The (010) surface of MgBeSe2 (space group Cm) (7.7 Å film) was studied in DFT (PBEsol), where its ionization potential equals 6.08 eV.
ScIn2CrO6 (space group R3) was studied in DFT (PBEsol), where its elastic constant C44 equals 83.80 GPa, its largest spin moment on one atom equals 2.503 μB, its Poisson's ratio (Hill average) equals 0.314, its longitudinal speed of sound in a polycrystal equals 6.841 km/s, its transverse speed of sound in a polycrystal equals 3.562 km/s and its elastic Debye temperature equals 525.6 K.
Within DFT (PBEsol), monoclinic vanadium oxydifluoride (space group P21/c) is found to have a density of states within about 0.4 eV of the Fermi level of 0.324 states/eV per atom, a spin polarisation near the Fermi level of 95.38 % and a largest spin moment on one atom of 0.778 μB.
rhombohedral GaInSc5N7 (space group R3m) was studied in MACE-MPA-0 (machine-learned potential), where its elastic constant C44 equals 110.4 GPa and its Poisson's ratio (Hill average) equals 0.229.
ErRuAuSn (space group I-4m2) was studied in HSE06 hybrid DFT, where its density of states within about 0.4 eV of the Fermi level equals 0.461 states/eV per atom, its spin polarisation near the Fermi level equals -0.51 % and its largest spin moment on one atom equals 3.029 μB.
Within r2SCAN meta-GGA, the (110) surface of In3NP2 (space group Cmc21) (3.8 Å film) is found to have a surface energy of 0.55 J/m².
monoclinic ZrSeTe (space group P21/m) was studied in rVV10, where its density of states within about 0.2 eV of the Fermi level equals 0.179 states/eV per atom.
A neutral Ta vacancy (site 2 of 4) in Ta4V2C3 (space group P3m1) (36-atom cell) was studied in r2SCAN meta-GGA, where its mean outward shift of the defect site's first shell of neighbours equals 0.040 Å and its largest shift of a host atom equals 0.077 Å.
The (001) surface of AmI2 (space group P21/c) (7.6 Å film) was studied in r²SCAN+SOC, where its largest spin moment on one atom equals 6.726 μB and its largest orbital moment on one atom, in size equals 0.203 μB.
Within r2SCAN meta-GGA, a phosphorus atom occupying a sulfur lattice site (next to 3 Sn) in rhombohedral Sn3WS4Se4 (space group R3m) (1 out of 8) is found to have a lattice constant a of 7.585 Å, a lattice constant c of 18.26 Å, a mean distance from the doped site to its 3 nearest neighbours of 2.596 Å and a change in volume per atom of 0.264 %.
Within PET-OMat-S (machine-learned potential), tetragonal Ni3CoFe (space group I4mm) is found to have an elastic constant C44 of 101.9 GPa, a Poisson's ratio (Hill average) of 0.314, a longitudinal speed of sound in a polycrystal of 5.631 km/s, a transverse speed of sound in a polycrystal of 2.934 km/s and an elastic Debye temperature of 439.9 K.
Within r2SCAN meta-GGA, Cr substituting for Nb (site 2 of 2) in Nb2C (space group Pnma) (1 in 16) is found to have a density of states within about 0.4 eV of the Fermi level of 0.392 states/eV per atom.
Within DFT (PBEsol), a neutral missing lanthanum atom in tetragonal PdRhLa4 (space group P4/mcc) (24-atom supercell, referenced to the pure elements) is found to have a formation energy of 1.41 eV.
Within r2SCAN meta-GGA, orthorhombic Cu2CoZr (space group Fmmm) is found to have a bulk modulus of 164 GPa.
Within vdW-DF3-opt1, cubic AlIrZrMg(110) surface (space group F-43m) (6.8 Å thick layer) is found to have a work function of 3.90 eV.
A tin atom occupying a germanium lattice site (4-fold site) in orthorhombic GaCo4Y2Ge3 (space group C222) (1 out of 9) was studied in HSE06 hybrid DFT, where its substitution energy equals 0.69 eV.
Within HSE12s, a cadmium atom occupying a tellurium lattice site (site 3 of 3) in alpha-arsenic tritelluride (space group C2/m) (1 out of 18) is found to have a theoretical widest gap near the Fermi level of 0.631 eV and a theoretical gap between filled and empty levels of 0.631 eV. In the lab, undoped As2Te3 (monoclinic, C2/m) shows a band gap of 1.0 eV (0 K).
A germanium atom occupying a nitrogen lattice site in tetragonal Ca2LiNSe (space group P4/mmm) (1 out of 8) was studied in DFT (PBEsol) (remark: doubtful), where its net spin moment of the cell equals 0.333 μB and its largest spin moment on one atom equals 0.073 μB.
Within HSE06 hybrid DFT, tetragonal Zn3Fe (space group I4/mmm) is found to have a net magnetic moment of 0.58 μB per atom.
Within r²SCAN+D3(BJ), monoclinic sodium hexafluoroscandate(001) surface (16.2 Å thick layer) is found to have an ionization potential of 7.92 eV.
CoNiCu6Al4 (space group C2/m) was studied in EAM (force field), where its transverse speed of sound in a polycrystal equals 2.012 km/s and its elastic Debye temperature equals 284.2 K.
Within r²SCAN+rVV10, a slab cut parallel to the (110) plane of RuTi (slab thickness of about 9 Å) is found to have a work function of 4.73 eV.
Within r2SCAN meta-GGA, S substituting for As (site 1 of 4) in InAl5P2As4 (space group P1) (1 in 8) is found to have a theoretical widest gap near the Fermi level of 1.785 eV and a theoretical gap between filled and empty levels of 0.000 eV.
monoclinic HgCdMgTe3 (space group Cm) was studied in MACE-MPA-0 (machine-learned potential), where its shear modulus (Hill average) equals 12.96 GPa, its Young's modulus (Hill average) equals 34.51 GPa, its Poisson's ratio (Hill average) equals 0.331, its longitudinal speed of sound in a polycrystal equals 3.053 km/s, its transverse speed of sound in a polycrystal equals 1.534 km/s and its elastic Debye temperature equals 154.9 K.